We ran AM05 on InBP2 (R3m, rhombohedral) and found that its density of electronic states g(E) within roughly 0.4 eV on either side of the Fermi level is 0.088 states/eV per atom.
When Y2Sc3N5 (I4/mmm, tetragonal) is calculated with MACE-MPA-0 (machine-learned potential), the bulk modulus K is 181 GPa.
When Cs2Au2Br3Cl3(110) (Fmm2, orthorhombic) (16.1 Å film) is calculated with PBE (remark: doubtful: the k-mesh, or the interpolation on it, may be too coarse), the valence band maximum below the vacuum level is 6.42 eV.
We ran PBE on the (010) surface of InAl4P3As2 (Cm) (6.0 Å film) and found that its conduction band minimum below the vacuum level is 4.94 eV.
When Al3P2As(11-20) (P3m1, trigonal) (7.8 Å film) is calculated with LDA (remark: doubtful: it includes the strain energy of another functional's geometry), the surface energy γ is 0.99 J/m2.
When TiSn2S3Se3 (R3) is calculated with HSE06, the theoretical minimum vertical band gap is 1.289 eV.
We ran vdW-DF-C09 on WC-type molybdenum monophosphide (remark: doubtful: it includes the strain energy of another functional's geometry) and found that its heat of formation is -0.70 eV/atom.
When a (001) film of W (about 8 Å thick, with Mo for the outermost W) is calculated with PBEsol, the density of electronic states g(E) within roughly 0.2 eV on either side of the Fermi level is 0.820 states/eV per atom.
When HfW2TiO8 (Cmmm, orthorhombic) is calculated with PBE, the density of electronic states g(E) within roughly 0.4 eV on either side of the Fermi level is 0.409 states/eV per atom.
We ran PBE on B35 iron monogermanide(10-10) (10.0 Å film) and found that its surface energy γ is 1.45 J/m2.
We ran HSE06 on β-tritin tetranitride(10-10) (7.6 Å film) and found that its conduction band minimum below the vacuum level is 6.01 eV.
We ran PBE on Pd2Pt2SiGe3 (I4mm, tetragonal) and found that its density of electronic states g(E) within roughly 0.4 eV on either side of the Fermi level is 0.230 states/eV per atom and its excess enthalpy over a mechanical mixture of I4mm Pd4SiGe3 and I4mm Pt4SiGe3 is 3.300 meV/atom.